{"compound": "a-In₂O₃", "system": "In atom (bonded to 6 O; 3.97 Å from the defect) at an O vacancy holding one H (charge -1; as H on metal; the missing O was bonded to 3 In; nearest metals In at 1.7 Å, In at 1.9 Å, In at 2.2 Å, In at 3.3 Å and In at 3.7 Å)", "method": "LAK on r²SCAN geometries", "remark": "such values missed their lab check, which had only other elements; a learned potential made the glass; the structure isn't a minimum in HSE06; it may ionize in a larger cell; metals trap two of the electrons, and in HSE06 such forms are almost never as stable as charge +1", "¹¹⁵In nuclear quadrupole coupling constant (C_Q) [MHz]": 185}
{"compound": "amorphous In-Ga-Zn oxide (In:Ga:Zn = 2:3:1)", "system": "In atom (neighbours O at 2.01, 2.07, 2.07, 2.24 and 2.44 Å; nearest metal Ga at 3.05 Å; 2.74 Å from the defect) at interstitial H (charge +1; as a hydroxyl; nearest metals Zn at 2.5 Å, Ga at 2.6 Å, In at 2.6 Å, In at 2.7 Å and In at 2.7 Å)", "method": "LAK on r²SCAN geometries", "remark": "such values missed their lab check, which had only other elements; a learned potential made the glass", "¹¹⁵In nuclear quadrupole coupling constant (C_Q) [MHz]": 319, "ηQ": 0.50}
{"compound": "amorphous In-Ga-O with In:Ga = 1:2", "system": "In atom (bonded to 6 O; 3.71 Å from the defect) at interstitial H (charge +1; as a hydroxyl; nearest metals Ga at 2.3 Å, In at 2.4 Å, In at 2.6 Å, Ga at 2.7 Å and In at 2.9 Å)", "method": "LAK on r²SCAN geometries", "remark": "such values missed their lab check, which had only other elements; a learned potential made the glass", "¹¹⁵In nuclear quadrupole coupling constant (C_Q) [MHz]": 189}
{"compound": "amorphous In-Ga-Zn-O (In:Ga:Zn = 4:1:1)", "system": "In atom (neighbours O at 2.03, 2.09, 2.10, 2.20 and 2.27 Å; nearest metal Zn at 3.08 Å; 2.49 Å from the defect) at interstitial H (charge +1; as a hydroxyl; nearest metals In at 2.5 Å, In at 2.5 Å, In at 2.8 Å, In at 3.0 Å and In at 3.3 Å)", "method": "LAK on r²SCAN geometries", "remark": "such values missed their lab check, which had only other elements; a learned potential made the glass", "¹¹⁵In nuclear quadrupole coupling constant (C_Q) [MHz]": -204, "ηQ": 0.57}
{"compound": "amorphous In-Zn-O with In:Zn = 5:1", "system": "In atom (bonded to 6 O at 2.11 to 2.19 Å), quenched, defect-free, sample ID 5", "method": "r²SCAN with semicore states", "remark": "such values missed their lab check, which had only other elements; a learned potential made the glass", "¹¹⁵In nuclear quadrupole coupling constant (C_Q) [MHz]": 115}
{"compound": "amorphous In-Ga-Zn-O (In:Ga:Zn = 3:1:2)", "system": "In atom (bonded to 6 O; 2.37 Å from the defect) at interstitial H (charge +1; as a hydroxyl; nearest metals In at 2.4 Å, In at 2.4 Å, Ga at 2.4 Å, Zn at 2.6 Å and Zn at 3.2 Å)", "method": "HSE06 on r²SCAN geometries", "remark": "such values missed their lab check, which had only other elements; a learned potential made the glass", "¹¹⁵In nuclear quadrupole coupling constant (C_Q) [MHz]": 176}
{"compound": "amorphous In-Zn-O with In:Zn = 1:1", "system": "In atom (bonded to 6 O; 2.65 Å from the defect) at interstitial H (charge +1; as a hydroxyl; nearest metals Zn at 2.5 Å, In at 2.6 Å, In at 2.6 Å, In at 2.7 Å and In at 3.1 Å)", "method": "HSE06 on r²SCAN geometries", "remark": "such values missed their lab check, which had only other elements; a learned potential made the glass; includes a lasting rearrangement of the glass", "¹¹⁵In nuclear quadrupole coupling constant (C_Q) [MHz]": -171}
{"compound": "amorphous In-Ga-O with In:Ga = 1:1", "system": "In atom (bonded to 5 O at 2.09 to 2.20 Å), quenched, defect-free, sample ID 6", "method": "r²SCAN with semicore states", "remark": "such values missed their lab check, which had only other elements; a learned potential made the glass", "¹¹⁵In nuclear quadrupole coupling constant (C_Q) [MHz]": 212}
{"compound": "amorphous In-Ga-O with In:Ga = 2:1", "system": "In atom (bonded to 5 O and 1 H; to 6 O without the defect; 2.23 Å from the defect) at an O vacancy holding one H (charge -1; as H on metal; the missing O was bonded to 4 In; nearest metals In at 2.0 Å, In at 2.2 Å, In at 2.4 Å, In at 2.6 Å and Ga at 3.4 Å)", "method": "r2SCAN", "remark": "such values missed their lab check, which had only other elements; a learned potential made the glass; it may ionize in a larger cell; metals trap two of the electrons, and in HSE06 such forms are almost never as stable as charge +1; includes a lasting rearrangement of the glass", "¹¹⁵In nuclear quadrupole coupling constant (C_Q) [MHz]": -326, "ηQ": 0.47}
{"compound": "amorphous In-Zn-O with In:Zn = 2:1", "system": "In atom (bonded to 6 O; 3.66 Å from the defect) at interstitial H (charge -1; as a hydroxyl; nearest metals Zn at 2.5 Å, In at 2.5 Å, Zn at 2.5 Å, In at 2.9 Å and Zn at 3.1 Å)", "method": "r2SCAN", "remark": "such values missed their lab check, which had only other elements; a learned potential made the glass; it may ionize in a larger cell; metals trap two of the electrons, and in HSE06 such forms are almost never as stable as charge +1", "¹¹⁵In nuclear quadrupole coupling constant (C_Q) [MHz]": 182, "ηQ": 0.05}
{"compound": "amorphous In-Ga-Zn oxide (In:Ga:Zn = 3:2:1)", "system": "In atom (bonded to 6 O; 3.04 Å from the defect) at interstitial H (charge +1; as a hydroxyl; nearest metals In at 2.6 Å, In at 2.6 Å, Ga at 2.6 Å, Ga at 2.7 Å and In at 3.0 Å)", "method": "LAK on r²SCAN geometries", "remark": "such values missed their lab check, which had only other elements; a learned potential made the glass", "¹¹⁵In nuclear quadrupole coupling constant (C_Q) [MHz]": 86}
{"compound": "amorphous In-Ga-Zn-O (In:Ga:Zn = 10:1:1)", "system": "In atom (bonded to 6 O; 3.48 Å from the defect) at an O vacancy holding one H (charge +1; as H on metal; the missing O was bonded to 2 Ga and 1 Zn; nearest metals Ga at 1.8 Å, Zn at 1.9 Å, Ga at 2.8 Å, Ga at 3.2 Å and In at 3.5 Å)", "method": "LAK on r²SCAN geometries", "remark": "such values missed their lab check, which had only other elements; a learned potential made the glass", "¹¹⁵In nuclear quadrupole coupling constant (C_Q) [MHz]": -276}
{"compound": "amorphous In-Ga-O with In:Ga = 3:1", "system": "In atom (bonded to 6 O at 2.08 to 2.31 Å), quenched, defect-free, sample ID 5", "method": "LAK on r²SCAN geometries", "remark": "such values missed their lab check, which had only other elements; a learned potential made the glass", "¹¹⁵In nuclear quadrupole coupling constant (C_Q) [MHz]": -113}
{"compound": "amorphous In-Ga-Zn oxide (In:Ga:Zn = 2:1:2)", "system": "In atom (bonded to 5 O; 3.37 Å from the defect) at an O vacancy (charge 0; the missing O was bonded to 2 Ga and 1 Zn; nearest metals Ga at 1.3 Å, Zn at 1.9 Å, Ga at 2.7 Å, Zn at 2.8 Å and In at 3.4 Å)", "method": "HSE06 on r²SCAN geometries", "remark": "such values missed their lab check, which had only other elements; a learned potential made the glass; includes a lasting rearrangement of the glass", "¹¹⁵In nuclear quadrupole coupling constant (C_Q) [MHz]": -188}
{"compound": "amorphous In-Zn-O with In:Zn = 1:2", "system": "In atom (bonded to 6 O at 2.11 to 2.27 Å) (the higher in coupling of 2 such), quenched, defect-free, sample ID 3", "method": "LAK on r²SCAN geometries", "remark": "such values missed their lab check, which had only other elements; a learned potential made the glass", "¹¹⁵In nuclear quadrupole coupling constant (C_Q) [MHz]": 181}
{"compound": "amorphous In-Ga-Zn oxide (In:Ga:Zn = 2:1:3)", "system": "In atom (bonded to 6 O at 2.10 to 2.30 Å), defect-free, quenched sample 5", "method": "LAK on r²SCAN geometries", "remark": "such values missed their lab check, which had only other elements; a learned potential made the glass", "¹¹⁵In nuclear quadrupole coupling constant (C_Q) [MHz]": -182}